Calculated properties

[r2SCAN] orthorhombic AcB₃O₆ (space group #72): volume = 11.5 Å³ per atom
[r2SCAN] monoclinic Ca₃NpPu₂N₆ (space group #12): average atomic basin volume of calcium from Bader analysis = 12.4 Å^3, average atomic basin volume of neptunium from Bader analysis = 16.4 Å^3, average atomic basin volume of plutonium from Bader analysis = 17.3 Å^3, average atomic basin volume of nitrogen from Bader analysis = 15.5 Å^3
[r2SCAN] tetragonal Hf₂Ni₃PdAl₂ (space group #115): lightness (L*) = 69, redness (a*) = -2, CIELAB b* (+ yellow, − blue) = -2, CIE 1976 a,b chroma = 3
[r2SCAN+rVV10] KInBr3 (space group P-3): nearest-neighbour bond length d(In–Br) = 2.61 angstrom, nearest-neighbour bond length d(K–Br) = 3.24 angstrom
[r2SCAN] tetragonal Sc₅PtAl₄ (space group #123): real permittivity ε′ at 633 nm = -2.5, imaginary part of the dielectric function at 633 nm = 27
[r2SCAN] monoclinic RbO₃ (space group #14): bulk-to-shear modulus ratio = 2.03, longitudinal elastic wave velocity (vl) = 3.20 km/s, S-wave velocity VS = 1.75 km/s, average sound velocity = 1.95 km/s, ΘD = 222 K, minimal lattice thermal conductivity (k_min) = 0.55 W/m-K
[r2SCAN shifted to the HSE06 gap] trigonal Pa₂N₂S (space group #164): ordinary refractive index at 589 nm = 2.93, refractive index at 589 nm for light polarized along c = 2.49
[r2SCAN+U] monoclinic NaVO(AsO₄) (space group #14): Na-site Vzz = 1.34 ×10²¹ V/m², EFG asymmetry parameter η at the Na site = 0.23, modulus of the sodium nuclear quadrupole coupling e²Qq/h = 3.37 MHz, highest-frequency Na NQR line = 1.70 MHz, V-site Vzz = 2.70 ×10²¹ V/m², EFG asymmetry parameter η at the V site = 0.12
[r2SCAN] MnTiS3 (space group R-3): m* of holes parallel to the (001) plane = 1.9 m0, mh* along c = 1.1 m0
[r2SCAN] tetragonal CaPd₂Sb₂ (space group #129): electronic DOS at the Fermi energy = 0.42 per eV per atom
[r2SCAN] orthorhombic ScHf (space group #59): lightness (L*) = 78, redness (a*) = -1, CIELAB b* (+ yellow, − blue) = -2, CIE 1976 a,b chroma = 3
[r2SCAN+rVV10] triclinic C₁₄H₁₂N₂O₄ (space group #2): hole mass 3° off [011] = 4.3 m0, hole mass 12° off the bc-plane normal = 6.2 m0, hole mass 6° off [11−1] = 16 m0